DFT results

| Formula | Case | Functional | Remark | Result |
|---|---|---|---|---|
| oxygen interstitial (O_i) in a-In-Ga-Zn-O with In:Ga:Zn = 1:4:1 | mean over 4 sites with 1 In + 2 Ga around the defect's anion | HSE | a learned potential made the glass; not checked against measurements; it may sooner change its charge at some sites; a lower hop is often missed | lowest single-hop barrier (charge -2, the spare oxide ion moves on) 0.92 eV |
| one F atom replacing one O atom in amorphous In-Ga oxide (In:Ga atomic ratio 1:5) | site-averaged value | HISS | a learned potential made the glass; not checked against measurements; a lower hop is often missed; one hop doesn't show how mobile it is | smallest single-hop migration energy barrier for F at charge +1 1.53 eV |
| fluorine incorporated in place of oxygen in an amorphous oxide of In, Ga and Zn in the atomic ratio 2:1:2 | site-averaged value | HSE | a learned potential made the glass; not checked against measurements; a lower hop is often missed; one hop doesn't show how mobile it is | smallest single-hop migration energy barrier for F at charge +1 1.46 eV |
| Cl interstitial in amorphous InGaZnO₄ (cooling rate 270 K/ps) | site-averaged value | HSE | a learned potential made the glass; not checked against measurements; a lower hop is often missed; one hop doesn't show how mobile it is | smallest single-hop migration energy barrier for Cl at charge -1 0.96 eV |